First-principles data

TaNbN2 (space group P-6m2); PET-OMAD-S (machine-learned potential); bulk modulus 305 GPa